First-principles data

Nb4ZnSnC2 in P-6m2, no. 187 by HSE03 -> electronic DOS in a window of about ±0.4 eV centered on the Fermi energy 0.412 states/eV per atom
BaLaZn2Si2 in P-3m1, no. 164, magnesium substituting for zinc (Mg_Zn), site fraction 1/8 by GGA-PBEsol -> electronic DOS in a window of about ±0.4 eV centered on the Fermi energy 0.543 states/eV per atom